- GaN, point defect Cd_Ga: hybrid DFT (HSE06) (remark: this charge state isn't settled) distance between Cd and its nearest neighbor N in the +1 charge state 2.13 Å, off-centre displacement of the Cd atom at charge +1 0.04 Å
- AlN, point defect Cd_Al: DFT (r2SCAN) distance between Cd and its nearest neighbor N in the 0 charge state 2.13 Å, off-centre displacement of the Cd atom at charge 0 0.05 Å, distance between Cd and its nearest neighbor N in the -1 charge state 2.17 Å, off-centre displacement of the Cd atom at charge -1 0.03 Å